EtCp adsorbed on Ni/Si-terminated NiSi(111)
functional: optB88-vdW//rev-vdW-DF2
remark: the same calculation in rev-vdW-DF2 missed its lab check
reaction energy of formation from gaseous CH₄ and gaseous H₂: 5.16 eV

Ti(CH3)Cl2 adsorbed on Si-terminated C49-TiSi2(021) (axes a < c < b)
functional: rev-vdW-DF2
remark: this method missed its lab check; the surface itself rearranges
formation energy relative to Ti(s), CH₄(g), HCl(g) and H₂(g): -3.35 eV